DFT results

We ran HSE on BaY₂ZnS₅ (space group I4/mcm, tetragonal) and found that its theoretical Eg (direct) is 2.05 eV and its theoretical electronic band gap Eg with SOC included is 2.05 eV.
We ran HSE on BeIBr (space group Ima2, orthorhombic) and found that its theoretical Eg (direct) is 5.61 eV, its theoretical electronic band gap Eg with SOC included is 5.29 eV and its theoretical direct band gap with SOC is 5.37 eV.
We ran HSE on Ge₂S₃Br₂ (space group P1̄, triclinic) and found that its theoretical Eg (direct) is 3.67 eV and its theoretical electronic band gap Eg with SOC included is 3.60 eV.
We ran HSE on K₃Pr₂PmO₆ (space group C2/m, monoclinic) (remark: 4f levels left out) and found that its theoretical Eg (direct) is 5.17 eV.
When C₁₄H₁₃N₃OS (space group P1̄, triclinic) is calculated with HSE, the theoretical Eg (direct) is 3.49 eV and the theoretical electronic band gap Eg with SOC included is 3.43 eV.
We ran r²SCAN on Ac4CuO7 (space group C2/m) and found that its theoretical Eg (direct) is 1.07 eV and its theoretical electronic band gap Eg with SOC included is 0.95 eV.
We ran HSE on BaCaCuO₃ (space group C2/m, monoclinic) and found that its theoretical Eg (direct) is 3.25 eV.
We ran HSE on Pb₄O(PO₄)₂ (space group P2₁/c, monoclinic) and found that its theoretical Eg (direct) is 4.58 eV, its theoretical electronic band gap Eg with SOC included is 4.17 eV and its theoretical direct band gap with SOC is 4.34 eV.